Simulation summary

KNbO3 (P4mm), -2% (110) biaxial strain; DFT (r2SCAN); mean electron mass 0.42 m_e
HfSiO4 (Cmmm), +2.4% (010) biaxial strain; DFT-PBEsol; mean electron mass 0.46 m_e
HfPdPb (F-43m); DFT-PBEsol (remark: doubtful: the gap is so narrow that the bands may be inverted); mean electron mass 0.48 m_e
WSBr4 (P-1), P = 1 GPa; HSE06+D3; mean electron mass 2.85 m_e
TlGaTe2 (Ama2), fixed CsGaTe2 cell; hybrid DFT (HSE06); mean electron mass 0.59 m_e
SiBr4 (I-43m); HSE06+D3 (remark: doubtful); mean electron mass 1.25 m_e
alpha-quartz GeO2 (P3121), -3% uniaxial strain along [0001]; hybrid DFT (HSE06); mean electron mass 0.42 m_e
Al2B4As3PSb2 (Cm), ε = +3% along [010], all other strain components zero; DFT-PBEsol (remark: doubtful: the gap is so narrow that the bands may be inverted); mean electron mass 0.16 m_e